First-principles data

Bi3Po2Te2 [R-3m] by r²SCAN+rVV10 → heat of formation -0.1 eV/atom
Al3LiH [P4/nmm] by G0W0@r²SCAN → G0W0 quasiparticle lifetime of electrons 2 eV above the Fermi level 9.2 fs, G0W0 electron inelastic mean free path at 2 eV 10.9 nm, G0W0 electron inelastic mean free path at 5 eV 2.7 nm, G0W0 quasiparticle lifetime of holes 2 eV below the Fermi level 9.3 fs, hole IMFP at 2 eV (G0W0) 10.1 nm
MgRu2O6 [P42/mnm] by HSE06 → theoretical min. direct gap 1.45 eV
Al7Ga2As9 [P63cm] by TASK → TASK-calculated energy separation between the lowest direct gap and the fundamental gap 0.00 eV
HgBa2Ge [Fm-3m] by r2SCAN → incompressibility 31 GPa
TaBS [R3m] by r²SCAN+D4 → theoretical band gap 0.0 eV
BeLiSb [P63mc], (10-12) face by r2SCAN → E_surf 0.8 J m⁻²
Ti2O2N [C2/m], wavelength: 555, thickness: 200 by PBEsol → 555 nm reflectivity contrast between light polarizations 28 points
Ni2CoHf2MgSb3 [Pnma] by r2SCAN → maximum atomic magnetic moment μ_max 0.83 Bohr magnetons, saturation magnetisation μ_0M_s 0.00 T, magnitude of the spin polarisation of the Fermi-level density of states 0.00 %, E(lowest non-FM order) − E(FM) -22 meV per magnetic atom
GaAl3Se6 [P6] by r2SCAN → modulus of rigidity (G) 6 GPa, Young's modulus E 15 GPa
Mg4CuAg2Li5Ge4Te16 [P-4] by r2SCAN → mass per unit volume 4.55 g/cm3, energy above the lowest-energy combination of other phases 12 meV/atom, cohesive energy 2.96 eV/atom
ordered Mg0.5Cd0.5S [P3m1], temperature: 300 by Boltzmann equation in PET-MAD, on a structure that the potential relaxed and DFT didn't → directionally averaged lattice contribution to the thermal conductivity at 300 K (MLFF + BTE) 8.31 W/m·K, highest principal lattice thermal conductivity at 300 K from the Peierls–Boltzmann equation with a machine-learned force field 10.89 W/m·K, smallest eigenvalue of κ_lat (ML potential, phonon BTE, T = 300 K) 3.13 W/m·K, κL anisotropy (max/min) at 300 K from the phonon BTE with an ML potential 3.48, isotropic average of κl at 300 K in the absence of isotopic disorder (MLFF-based Boltzmann transport calculation) 8.69 W/m·K, mean ratio of phonon linewidth to phonon frequency at 300 K from the Boltzmann equation with MLIP force constants 1.02 %
Y2TeO6 [P321], (30-32) face by r2SCAN (remark: perhaps lowered by a distortion) → E_surf 1.3 J m⁻²
ordered Cs2TeSe1.5S0.5 [P1], (1 0 0) face by r²SCAN+rVV10 → E_surf 0.3 J m⁻²
InRh2Y [Fm-3m] by Meep, on r²SCAN → 365 nm extinction ratio as a wire-grid polarizer 28.2 dB, wire grid polarizer transmission (365 nm) 66 %
VSi2 [Fddd] by r2SCAN → mass per unit volume 4.75 g/cm3, cohesive energy 5.12 eV/atom, Fermi-level density of states 0.475 per eV per atom [expt.: VSi2 (CrSi2 type, P6222): density 4.71 g/cm³ (X-ray density)]
ErBO3 [P-1] by r²SCAN+rVV10 → heat of formation -3.4 eV/atom
V2HfSrO8 [C2/c] by r²SCAN+U → mass per unit volume 4.53 g/cm3, energy above the lowest-energy combination of other phases -2 meV/atom
SnAu4Cu [R3] by r²SCAN, from the Fermi surface → ⟨ħω_p⟩ 6.05 eV
ordered Ba0.2Sr0.8O [C2/m] by r2SCAN → modulus of rigidity (G) 53 GPa, Young's modulus E 132 GPa
NiCoZr2GeSb [R3m] by r²SCAN with the gap of HSE06, with independent particles → optical constant k of the film at 365 nm 2.81, Re(ñ) of the film at 365 nm 4.41
WV [Pm-3m], (2 1 0) face by r2SCAN → E_vac − EF 4.2 eV
W3O7N [Amm2] by r2SCAN → lowest plasma energy Ep over electric-field directions 1.57 eV, plasma frequency anisotropy ωp,mid/ωp,max along the principal axes 0.79, α_sol (flat surface) 65 %, luminous transmittance in daylight (200 nm film) 20 %, plasmonic figure of merit −ε′/ε″ at 555 nm 0.00, optical reflectivity at a wavelength of 555 nm 12 %
SbSiSe3 [P-31m], (10-13) face by r²SCAN+rVV10 → E_surf 0.2 J m⁻²
ordered Ge0.5Si0.5C [Pmc21] by r2SCAN → modulus of rigidity (G) 181 GPa, Young's modulus E 421 GPa
Li2AlNbO4 [P63/mmc] by r2SCAN → modulus of rigidity (G) 111 GPa, Young's modulus E 271 GPa
Ta2CP [P63/mmc] by r2SCAN → heat of formation -0.8 eV/atom
Rb4Hf4Ge3O16 [Pba2], (110) surface by r2SCAN (remark: may be polar) → E_surf 0.7 J m⁻²
Ta4BeSe4S4 [F-43m] by r²SCAN+rVV10 → mass per unit volume 7.86 g/cm3, energy above the lowest-energy combination of other phases 107 meV/atom, cohesive energy 5.60 eV/atom, Fermi-level density of states 0.36 per eV per atom
AlHo2 [Pnma], (0 1 2) face by r2SCAN (remark: perhaps lowered by a distortion) → E_surf 1.2 J m⁻²
LiNi2Si [Fm-3m] by r2SCAN → cell volume per atom 10 Å3/atom
Cu3PSe2S2 [Pmn21] by HSE06 → HSE06 conduction-band complexity factor 3.1, minimum eigenvalue of the electron effective mass tensor at the HSE06 level 0.48 m₀, largest principal electron effective mass (HSE06) 2.18 m₀, minimum vertical separation between the two lowest conduction bands near the CBM (HSE06) 0.00 eV, assured HSE06 conduction-band complexity factor 1, assured m*_DOS,e (HSE06) 0.35 m₀